Computed values

Calculations on CH3C(O)2CHCO on Rh(100) with rev-vdW-DF2 yield a smallest bond length between O of the adsorbate and Rh of the surface of 1.98 Å, a smallest bond length between C of the adsorbate and Rh of the surface of 2.00 Å, a length of the longest C-C bond within the adsorbed species of 1.53 Å and a longest C-O bond length in the adsorbate of 1.49 Å.